Calculated properties

Calculations on hexagonal Au6 Ba1 Sr2 [P6/mmm] with r2SCAN yield a states at the Fermi level per eV per atom of its element (Ba 5d) of 0.33, a states at the Fermi level per eV per atom of its element (Sr 4d) of 0.31 and a states at the Fermi level per eV per atom of its element (Au 5d) of 0.043. Calculations on KGeTaS5 [P-1] with r2SCAN yield a mean Bader basin volume (K) of 23.5 Å³, a mean Bader basin volume (Ge) of 12.5 Å³, a mean Bader basin volume (Ta) of 12.2 Å³ and a mean Bader basin volume (S) of 30.8 Å³. With r2SCAN, we obtain for tetragonal B2 Mn5 Si1 W2 [P4/mbm] a formation energy of -0.18 eV per atom. With r2SCAN+rVV10, we obtain for hexagonal Bi3 Ca5 [P6₃/mcm] a log moment slope with log volume of -0.23 and a hydrostatic bulk modulus of 35.4 GPa.